[ωB97M-V/SMD//B3LYP-D4] aqueous Si-O scission with OH⁻ as the etching species (Si(OH)2F-OSiH3 cluster for SiO2), associative pathway, 2 additional explicit waters, etchant concentration 1 mol/L (remark: this method missed its lab check; the change with temperature is unreliable): Gibbs free energy of activation ΔG‡ at 80 °C for the greatest climb from the reactants or any previously reached minimum = 57.9 kJ mol⁻¹, log10 of the pseudo-first-order Eyring rate constant per bond in s⁻¹ at 80 °C and 1 mol/L etchant = 4.3
[ωB97M-V/SMD//B3LYP-D4] the aqueous oxidation of the Si-Si bond of SiH-Si across the dimer of a nine-atom cage cut from Si(100) and capped with H (a cluster model of silicon) by HO2⁻, 3 further explicit waters, etchant at 1 mol/L, multistep oxidation (remark: this method missed its lab check; the change with temperature is unreliable): Gibbs free energy of activation ΔG‡ at 80 °C for the greatest climb from the reactants or any previously reached minimum = 53.3 kJ mol⁻¹, log10 of the pseudo-first-order Eyring rate constant per bond in s⁻¹ at 80 °C and 1 mol/L etchant = 5.0
[ωB97M-V/SMD//B3LYP-D4] ethylenediamine-assisted reaction GeH2(SiH3)-SiH3 + H2O (aq, Ge-Si cleavage, SiGe cluster model), reactants plus 3 explicit H2O, etchant conc. 1 M, direct non-adduct route (remark: this method missed its lab check; the change with temperature is unreliable; rough, as its top isn't a saddle; ωB97M-V's barriers for Ge and SiGe are far above those from measured etch rates): Gibbs free energy of activation ΔG‡ at 80 °C for the greatest climb from the reactants or any previously reached minimum = 151.2 kJ mol⁻¹, log10 of the pseudo-first-order Eyring rate constant per bond in s⁻¹ at 80 °C and 1 mol/L etchant = -9.5
[ωB97M-V/SMD//B3LYP-D4] Ga-Sb hydrolysis step in acidic wet etching of GaSb (modeled by the GaCl2(H2O)-SbH2 cluster) with aqueous H3O⁺, hydrolysis reaction, 3 additional explicit waters, etchant concentration 1 mol/L (remark: this method missed its lab check; the change with temperature is unreliable; the metal has fewer neighbors than in many solids, so may react far more easily than its film; the metal may hold too few waters; ωB97M-V's barriers on metals are below measured ones): Gibbs free energy of activation ΔG‡ at 80 °C for the greatest climb from the reactants or any previously reached minimum = 102.0 kJ mol⁻¹, log10 of the pseudo-first-order Eyring rate constant per bond in s⁻¹ at 80 °C and 1 mol/L etchant = -2.2, Gibbs free energy of activation ΔG‡ at 160 °C for the greatest climb from the reactants or any previously reached minimum = 118.0 kJ mol⁻¹, log10 of the pseudo-first-order Eyring rate constant per bond in s⁻¹ at 160 °C and 1 mol/L etchant = -1.3